Computed values

hybrid DFT (HSE06) predicts that Mo₄S₃Te₅ (#8) (remark: doubtful: it includes the strain energy of another functional's geometry) has a ΔH_mix relative to MoS₂ (R3m) and MoTe₂ (R3m) of 18.44 meV per atom.
hybrid DFT (HSE06) gives Mo4TeS7 (R3m) (remark: doubtful: it includes the strain energy of another functional's geometry) a ΔH_mix relative to MoS₂ (R3m) and MoTe₂ (R3m) of 6.876 meV per atom.